Calculated properties

| Formula | Symmetry | System | Theory | Remark | Result |
|---|---|---|---|---|---|
| gaseous ZrH3(SH) | - | name: trihydrido(sulfanyl)zirconium | binary-encounter-Bethe (BEB) theory on G0W0 levels//ωB97X-D3(BJ) | not checked against measurements | peak total electron-impact ionization cross section 10.7 Å²; electron energy at the peak of the ionization cross section 60 eV |
| baddeleyite (ZrO2) | - | N_O–F_O center, charge +1, spin 1/2, on the O site with 3 Zr at a mean 2.09 Å and the O site with 3 Zr at a mean 2.09 Å, about C1 symmetry, nucleus: N with 3 Zr at 2.13 to 2.20 Å, part of the defect and with the most spin | DD-PBE0 on HSE06 geometries | this charge is never the stable one | isotropic ¹⁴N hyperfine coupling a 15.7 MHz; axial ¹⁴N hyperfine coupling b (A∥ = a + 2b) 36.1 MHz; quadrupole coupling eQVzz/h of ¹⁴N 6.36 MHz; net spin on the atom (in its Voronoi cell) 0.846 electrons |
| 4H-SiC | P63mc | Be on Si's site next to Ge on Si's site, 4H polytype, charge -2, on the Si site with 4 C at 1.89 to 1.90 Å, atom: Ge with 4 C at 1.91 to 1.98 Å, part of the defect | r²SCAN ΔSCF | such values missed their lab check | core-level Ge 2p binding-energy shift (relative to Ge on Si's site at charge 0) -0.98 eV; initial-state part of the Ge 2p shift (relative to Ge on Si's site at charge 0) -0.98 eV; final-state (screening) part of the Ge 2p shift (relative to Ge on Si's site at charge 0) 0.00 eV |
| gas-phase reaction Ru(acac)2(CO) + cyclo[NHSiH2NHSiH2] → RuH(cyclo[NSiH2NHSiH2])(acac)2(CO) | - | second reactant: a molecular model of a silazane ring of two Si; surface modeled: silicon nitride; acac: acetylacetonate | transition-state theory with Eckart tunneling on ωB97M-V//ωB97X-D3(BJ) | not checked against measurements; the pair has a much lower bound form, so the molecule may stay on the site instead; a structure keeps a stray imaginary mode | log10 of the reaction probability per collision (100 °C, high-pressure limit) -32.4; log10 of the reaction probability per collision (200 °C, high-pressure limit) -26.9; log10 of the reaction probability per collision (300 °C, high-pressure limit) -23.2; log10 of the reaction probability per collision (400 °C, high-pressure limit) -20.7 |
| gaseous CoCl2(py) | - | name: dichloro(pyridine)cobalt | G0W0@ωB97X-D3(BJ)//ωB97X-D3(BJ) | not checked against measurements | binding energy of occupied level 1 (counted from the highest, with levels of like energy grouped) 9.7 eV; binding energy of occupied level 2 (counted from the highest, with levels of like energy grouped) 10.0 eV; binding energy of occupied level 3 (counted from the highest, with levels of like energy grouped) 10.1 eV; binding energy of occupied level 4 (counted from the highest, with levels of like energy grouped) 10.3 eV; binding energy of occupied level 5 (counted from the highest, with levels of like energy grouped) 10.4 eV; binding energy of occupied level 6 (counted from the highest, with levels of like energy grouped) 10.8 eV |
| otherwise hydrogen-covered silicon (110) face | - | band of the symmetric C-H stretch of CH3 bonded to Ge (one mode per cell) at the reacting site before the step CH3* + H* → CH4(g) (at two bonded surface atoms (Ge-CH3 and Ge-H)), 1.3 nm² cell | GGA-PBEsol | not checked against measurements; rough, from few k-points | infrared intensity (per cell, summed over both in-plane directions) 0.2 km/mol |
| (101)-oriented α-cristobalite SiO2 with a single-silanol surface concentration of 4.9 × 10¹⁴ cm⁻² | - | C atom (in C6H17HfN2O; bonded to 3 H and N; 3.9 Å above the adsorbate-free surface's top heavy atom) of the adsorbed product of the step O-Hf(NEtMe)3* + H2O → O-Hf(NEtMe)2(OH)* + HNEtMe (earlier: Hf(NEtMe)4 binds at O-H and loses NEtMe as HNEtMe), coverage 0.61 per nm² | HSE06 ΔSCF on r²SCAN+rVV10 geometries | not checked against measurements; the product may have lower forms | core-level C 1s binding-energy shift (relative to C bonded to 3 H and N in gaseous Hf(NEtMe)4, a mean over 4 such atoms) -0.17 eV |
| TiAl | P4/mmm | He migration by the interstitial mechanism, in the fastest direction, along [001] | r²SCAN+rVV10 + harmonic transition-state theory on rescaled r²SCAN geometries and vibrations | not checked against measurements; run without spin, though r2SCAN would give the crystal moments; most of the impurity would be trapped at vacancies, so a measured diffusivity would be lower | log10 of the diffusivity in m²/s (100 °C) -9.8; log10 of the diffusivity in m²/s (400 °C) -8.2; log10 of the diffusivity in m²/s (800 °C) -7.6; activation energy of diffusion (Arrhenius slope at 400 °C) 0.25 eV; log10 of the diffusion prefactor D0 in m²/s (400 °C) -6.4 |